{"compound": "Gd3Y5O12", "space_group": "P1, triclinic", "method": "a test of r2SCAN's magnetic order (no splitting calculated)", "remark": "not an altermagnet", "average altermagnetic spin splitting (HSE06) [eV]": 0.000}
{"compound": "Gd3Sc5O12", "space_group": "Ia-3d", "method": "hybrid DFT (HSE06)", "average altermagnetic spin splitting (HSE06) [eV]": 0.006}
{"compound": "NH4CuF3", "space_group": "Fdd2, orthorhombic", "method": "hybrid DFT (HSE06)", "average altermagnetic spin splitting (HSE06) [eV]": 0.056}
{"compound": "NiO", "space_group": "P6_3/mmc, hexagonal", "method": "hybrid DFT (HSE06)", "average altermagnetic spin splitting (HSE06) [eV]": 0.105}
{"compound": "6H-BaTcO3", "method": "hybrid DFT (HSE06)", "average altermagnetic spin splitting (HSE06) [eV]": 0.019}
{"compound": "Mo2O5", "space_group": "Pc, monoclinic", "method": "a test of r2SCAN+U's magnetic order (no splitting calculated)", "remark": "not an altermagnet", "average altermagnetic spin splitting (HSE06) [eV]": 0.000}
{"compound": "Mn4HTe2Br3", "space_group": "P2_1, monoclinic", "method": "hybrid DFT (HSE06)", "average altermagnetic spin splitting (HSE06) [eV]": 0.406}
{"compound": "Ni5SnO4(BO3)2", "space_group": "Pnma, orthorhombic", "method": "a study of an altermagnet's splitting in HSE06 (with r2SCAN+U's k-mesh correction)", "remark": "from a coarse k-mesh", "average altermagnetic spin splitting (HSE06) [eV]": 0.004}
{"compound": "Ni2Te3O8", "space_group": "C2/c", "method": "a test of r2SCAN+U's magnetic order (no splitting calculated)", "average altermagnetic spin splitting (HSE06) [eV]": 0.000}
{"compound": "FeVO4", "space_group": "Cc", "method": "hybrid DFT (HSE06)", "average altermagnetic spin splitting (HSE06) [eV]": 0.101}
{"compound": "double perovskite La2NiIrO6", "method": "a test of r2SCAN+U's magnetic order (no splitting calculated)", "remark": "not an altermagnet", "average altermagnetic spin splitting (HSE06) [eV]": 0.000}
{"compound": "FeVSiO5", "space_group": "C2/c, monoclinic", "method": "a test of r2SCAN+U's magnetic order (no splitting calculated)", "remark": "not an altermagnet, but too close in energy to one to be ranked", "average altermagnetic spin splitting (HSE06) [eV]": 0.000}
{"compound": "KCuMnF6", "space_group": "P4_2/mmc, tetragonal", "method": "a test of r2SCAN+U's magnetic order (no splitting calculated)", "remark": "not an altermagnet", "average altermagnetic spin splitting (HSE06) [eV]": 0.000}
{"compound": "CuAlO(AsO4)", "space_group": "Pnma, orthorhombic", "method": "a study of an altermagnet's splitting in HSE06 (with r2SCAN+U's k-mesh correction)", "remark": "from a coarse k-mesh", "average altermagnetic spin splitting (HSE06) [eV]": 0.012}
{"compound": "Ti7Tc3O20", "space_group": "I4_1md, tetragonal", "method": "hybrid DFT (HSE06)", "average altermagnetic spin splitting (HSE06) [eV]": 0.125}
{"compound": "Mn4SiO10", "space_group": "P4_2/mnm, tetragonal", "method": "a test of r2SCAN+U's magnetic order (no splitting calculated)", "remark": "not an altermagnet", "average altermagnetic spin splitting (HSE06) [eV]": 0.000}
{"compound": "Mn2GeO4", "space_group": "I-42d, tetragonal", "method": "hybrid DFT (HSE06)", "average altermagnetic spin splitting (HSE06) [eV]": 0.033}
{"compound": "CuNi9O10", "space_group": "P-1, triclinic", "method": "a test of r2SCAN+U's magnetic order (no splitting calculated)", "remark": "not an altermagnet", "average altermagnetic spin splitting (HSE06) [eV]": 0.000}
{"compound": "ScOsO4", "space_group": "P-421m", "method": "hybrid DFT (HSE06)", "average altermagnetic spin splitting (HSE06) [eV]": 0.108}
{"compound": "K2CuTiO4", "space_group": "P-4n2, tetragonal", "method": "a test of r2SCAN+rVV10's magnetic order (no splitting calculated)", "remark": "not an altermagnet, but too close in energy to one to be ranked", "average altermagnetic spin splitting (HSE06) [eV]": 0.000}
{"compound": "K4AgCuSiF12", "space_group": "P2/m, monoclinic", "method": "a test of r2SCAN+U+rVV10's magnetic order (no splitting calculated)", "remark": "not an altermagnet", "average altermagnetic spin splitting (HSE06) [eV]": 0.000}
{"compound": "Y4MnFe3O12", "space_group": "P2_1/c, monoclinic", "method": "hybrid DFT (HSE06)", "average altermagnetic spin splitting (HSE06) [eV]": 0.180}
{"compound": "Co2O(AsO4)", "space_group": "C2/c", "method": "a study of an altermagnet's splitting in HSE06 (with r2SCAN's k-mesh correction)", "remark": "from a coarse k-mesh", "average altermagnetic spin splitting (HSE06) [eV]": 0.059}
{"compound": "CuMoO4", "space_group": "Pnma, orthorhombic", "method": "hybrid DFT (HSE06)", "average altermagnetic spin splitting (HSE06) [eV]": 0.016}
{"compound": "CeMnInCl6", "space_group": "P4_2nm, tetragonal", "method": "a test of r2SCAN+U's magnetic order (no splitting calculated)", "remark": "not an altermagnet", "average altermagnetic spin splitting (HSE06) [eV]": 0.000}
{"compound": "CoPO4", "space_group": "Pnma", "method": "a study of an altermagnet's splitting in HSE06 (with r2SCAN+U's k-mesh correction)", "remark": "from a coarse k-mesh", "average altermagnetic spin splitting (HSE06) [eV]": 0.017}
{"compound": "MgTi3O6", "space_group": "R-3, rhombohedral", "method": "a test of r2SCAN+U's magnetic order (no splitting calculated)", "remark": "not an altermagnet", "average altermagnetic spin splitting (HSE06) [eV]": 0.000}
{"compound": "NiFeHTeO6", "space_group": "P21", "method": "hybrid DFT (HSE06)", "average altermagnetic spin splitting (HSE06) [eV]": 0.039}
{"compound": "AgFe4F14", "space_group": "Pnnm, orthorhombic", "method": "hybrid DFT (HSE06)", "average altermagnetic spin splitting (HSE06) [eV]": 0.127}
{"compound": "Ti2VO5", "space_group": "Cc, monoclinic", "method": "hybrid DFT (HSE06)", "average altermagnetic spin splitting (HSE06) [eV]": 0.020}
{"compound": "Fe2O(PO4)", "space_group": "I41md", "method": "hybrid DFT (HSE06)", "average altermagnetic spin splitting (HSE06) [eV]": 0.305}
{"compound": "spinel Ni2GeO4", "method": "a test of r2SCAN+U's magnetic order (no splitting calculated)", "remark": "not an altermagnet", "average altermagnetic spin splitting (HSE06) [eV]": 0.000}